Calculated properties

## ordered Mg0.5Cd0.5SiP2 in I-4, no. 82, -1.2% biaxial strain in the (001) plane
PBEsol results
volume: 20.6 Å³ per atom

## tantalum aluminum fluoride (TaAlF6) in Fm-3m, no. 225
WC results
volume: 22.4 Å³ per atom

## gallium lead bromide (Ga2PbBr6) in R3, no. 146
r²SCAN+D3(BJ) results
volume: 33.5 Å³ per atom

## In7P3AsSb3 in R3m, no. 160
PET-MAD-S 1.6+D3(BJ) (machine-learned potential) results
volume: 29.4 Å³ per atom

## Cs2KRbAu2P2 in Pm, at 4 GPa
PBEsol results
volume: 27.2 Å³ per atom

## Zn5Mg2Se2Te5 in R3m, no. 160
SevenNet-0 (machine-learned potential) results
volume: 28.9 Å³ per atom

## ordered Mg0.25Zn0.75Se0.5Te0.5 in P3m1, no. 156, at 8 GPa
r2SCAN results
volume: 23.7 Å³ per atom

## Ti3C2N in P-3m1, no. 164
HSE06 results
volume: 9.7 Å³ per atom

## ordered Si0.5Ge0.125Sn0.375 in P2, no. 3, +2.4% uniaxial strain along [001]
r²SCAN+SOC results
volume: 25.8 Å³ per atom

## chalcopyrite SnCdAs2, -1% biaxial strain in the (100) plane
PBEsol results
volume: 27.7 Å³ per atom

## TiRuIrAl in F-43m
r2SCAN results
volume: 13.9 Å³ per atom

## strontium indium fluoride (SrInF6) in Fm-3m, no. 225
r2SCAN results
volume: 22.4 Å³ per atom